Q: What does r²SCAN give for the (0001) facet of hexagonal ZnWN2 (P63mc, No. 186) (Zn-terminated, with N beneath)?
A: The vacuum work function is 4.81 eV.

Q: What does r2SCAN with HSE06 band edges give for a substitutional N impurity at the O site in hexagonal YScO3 (yttrium orthoscandate) (P63cm, No. 185) (Wyckoff site 4b, x = 1/3, y = 2/3, z = 0.25)?
A: The (+2/+3) level relative to the valence band maximum is 0.62 eV, the (+2/+3) level's depth below the conduction band minimum is 4.25 eV, the (-1/0) level relative to the valence band maximum is 2.05 eV and the (-1/0) level's depth below the conduction band minimum is 2.83 eV.

Task: estimate the r2SCAN+rVV10 result for the (110) facet of tetragonal Cu2MgSnTe4 (P-42m, No. 111) (MgSnTe2-terminated, with Cu2Te2 beneath and, on the other side, Cu2Te2-terminated, with MgSnTe2 beneath).
Answer: mean surface excess energy per unit area 0.51 J/m2 and mean direction-averaged surface stress (tensile positive) 0.5 N/m

Q: What does r²SCAN give for the (10-11) facet of hexagonal CsPb(CO3)F (cesium lead fluorocarbonate) (P-6m2, No. 187) (F-terminated, with Pb beneath, from the bulk band edges)?
A: The E_vac − E_CBM is 2.46 eV.

Q: What does r2SCAN with HSE06 band edges give for Ge on Zn's site in orthorhombic ZnGeN2 (Pna21)?
A: The number of unpaired spins in charge state +2 is 0.00, the number of unpaired spins in charge state +1 is 1 and the number of unpaired spins in charge state 0 is 0.00.

Task: estimate the r2SCAN+rVV10 result for TiTa2Se6 (C2/m).
Answer: energy cost of exfoliation per unit area (ΔE_exf) 21.3 meV Å⁻², exfoliation energy 75 meV/atom, exfoliation energy for a more favorable stacking order 23.1 meV Å⁻², monolayer density of states at the Fermi level 0.45 per eV per atom and monolayer WF 4.96 eV

Task: estimate the r2SCAN+rVV10 result for the (021) facet of triclinic C6H4AgN5 (P-1, No. 2) (H-terminated, with AgCNH2 beneath).
Answer: isotropic surface stress f (tensile positive) 0.0 N/m

Task: estimate the r2SCAN+rVV10 with HSE06 band edges result for a substitutional Fe impurity at the Sn site in 2H-stannic sulfide (P-3m1, No. 164) (remark: further charges may be stable).
Answer: number of unpaired spins in charge state +4 2, number of unpaired spins in charge state +1 3, number of unpaired spins in charge state 0 2, number of unpaired spins in charge state -1 1 and number of unpaired spins in charge state -2 0.00

Q: What does DD-RSH-CAM give for a substitutional F impurity at the O site in triclinic Sn(IO3)4 (stannic iodate) (P-1, No. 2) (Wyckoff position 2i (0.27, 0.14, 0.55))?
A: The (-1/+1) level relative to the valence band maximum is 3.51 eV and the (-1/+1) level's depth below the conduction band minimum is 1.96 eV.

Task: estimate the HSE result for a substitutional B impurity at the C site paired with a substitutional B impurity at the Si site in 3C-carborundum (remark: shallow levels aren't counted).
Answer: highest charge state in which the defect is stable 1 e and q_min (most negative stable charge) -2 e

Task: estimate the HSE result for the (110) facet of orthorhombic Pb3O4 (trilead tetraoxide) (Pbam, No. 55) (O-terminated, with 2 Pb beneath, from the bulk band edges).
Answer: E_vac − E_CBM 3.69 eV

Task: estimate the HSE result for a substitutional C impurity at the Sb site in orthorhombic Ba2MgBiSb (Cmc21, No. 36).
Answer: (0/+1) level relative to the valence band maximum 0.25 eV, (0/+1) level's depth below the conduction band minimum 0.94 eV, (-1/0) level relative to the valence band maximum 0.71 eV and (-1/0) level's depth below the conduction band minimum 0.49 eV

Q: What does HSE give for a substitutional C impurity at the B site paired with a substitutional C impurity at the N site in cubic BN (boron nitride) (F-43m, No. 216)?
A: The spin magnetic moment in the +1 charge state is 1 Bohr magnetons and the spin magnetic moment in the 0 charge state is 0 Bohr magnetons.

Task: estimate the r2SCAN with HSE06 band edges result for a Ga-on-vanadium antisite defect in monoclinic GaVO4 (gallium orthovanadate) (C2/m, No. 12) (under the most favorable growth conditions for the defect) (remark: further charges may be stable).
Answer: formation energy in the 0 charge state with the Fermi level at the valence band maximum 3.89 eV, formation energy in the -1 charge state with the Fermi level at the valence band maximum 4.85 eV and formation energy in the -2 charge state with the Fermi level at the valence band maximum 6.64 eV

Q: What does r2SCAN+rVV10 with HSE06 band edges give for H vacancy in C4H5N9Zn (P21/c) (site 4e at 0.15 0.63 0.75)?
A: The number of unpaired spins in charge state +1 is 0.00, the number of unpaired spins in charge state 0 is 1 and the number of unpaired spins in charge state -1 is 0.00.

Task: estimate the r2SCAN with HSE06 band edges result for Zr on Y's site in monoclinic Y2O3 (C2/m) (site 4i at 0.47 0 0.19) (remark: further charges may be stable).
Answer: number of unpaired spins in charge state +1 0.00 and number of unpaired spins in charge state 0 1